DFT results

Calculations on calcium-site lutetium (Lu$_{Ca}$) in orthorhombic Ca$_{2}$Ga$_{2}$O$_{5}$ in Ima2 (25% Lu doping) with DFT (r2SCAN) yield a lattice parameter along the a axis of 14.83 Å, a b-axis lattice constant of 5.550 Å, a lattice constant c of 5.367 Å, an average bond length at the dopant site (7 nearest neighbors) of 2.347 Å and an atomic volume change ΔΩ/Ω$_{0}$ of 1.646 %.